Calculations on one Cl2 molecule in amorphous SiO2 (low density) (at one cell's bottleneck, in a ring of 10 Si and 10 O atoms, centred 2.81 Å from the nearest atom of the undisturbed glass, closest contact Cl to O 2.98 Å) with r2SCAN on r2SCAN+rVV10 geometries (remark: not checked against measurements; the glass is a bond-switching model) yield a gas permeation barrier, taken as the maximum insertion energy along the easiest path through the glass with respect to the free gas of 0.16 eV and a migration energy E_m (deepest site to the peak of the lowest-barrier path across the glass) of 0.41 eV.